Mo3SSe5 in Cm, monoclinic, (001)-plane biaxial strain: +1.5%, cell clamped out of plane | HSE06+D3(BJ) | calculated energy band gap 1.39 eV
ordered Mg0.5Zn0.5S0.75Se0.25 in C2/m, monoclinic | DFT (r2SCAN) | calculated energy band gap 0.57 eV
ZrW2MoSe3S5 in Pm, monoclinic | HSE06+D3(BJ) | calculated energy band gap 0.00 eV
C16H6S6 in C2/c, monoclinic | r²SCAN+D4 | calculated energy band gap 1.62 eV